ScCoGa3 (space group Pm-3m), Si substituting for Ga (14-fold site), 1 in 18 | PBEsol+DMFT | long-time d-shell moment in the paramagnet (maximum over sites) 0.209 μB | max. d-shell μ_inst 1.407 μB
LaIrZn (space group Pnma) | PET-OMAD-S (machine-learned potential) | average volume per atom 20.1 Å^3/atom
hexagonal AlWTiC (space group P-6m2, no. 187) | DFT-PBEsol | density of states N(E) averaged over approximately E_F ± 0.4 eV 0.481 states/eV per atom
orthorhombic LaSe2 (lanthanum diselenide) (space group Immm, no. 71), (100) facet, thickness t = 8.6 Å | SCAN | ionization energy 4.89 eV
orthorhombic Ni6PdCo5 (space group Cmmm, no. 65), (010) facet, thickness t = 10.4 Å | DFT-r2SCAN | density of states N(E) averaged over approximately E_F ± 0.2 eV 0.885 states/eV per atom | spin polarization around the Fermi energy -69.81 % | largest local magnetic moment (spin contribution) 2.157 μB
monoclinic InVF3 (space group C2/m, no. 12), (110) facet, thickness t = 11.1 Å | DFT-HSE06 | largest local magnetic moment (spin contribution) 2.034 μB
rhombohedral AgNO3 (silver(I) nitrate) (space group R-3c, no. 167) | DFT-r2SCAN | a 5.156 Å | unit-cell edge length c 17.05 Å [expt.: a = 5.174, c = 17.018 Å (calcite type (NaNO3 structure), hexagonal cell, 483 K)]
tetragonal Ga2Ti6N (space group P4/mmm, no. 123) | DFT-PBEsol | average volume per atom 14.4 Å^3/atom